First-principles data

Formula & Space group & System & Theory & Remark & Trap level E_t − E_v (2+/1+) [eV] & Trap depth E_c − E_t (2+/1+) [eV] \\
\hline
wurtzite GaN & P63mc, No. 186 & As-vacancy pair (As_N–Vac_N), net spin 1 μB at charge +2 and 0 μB at charge +1 & r2SCAN meta-GGA & one charge is never the lowest (negative U); one charge would lose its carrier to a band; this method missed its lab check & -0.06 & 2.43 \\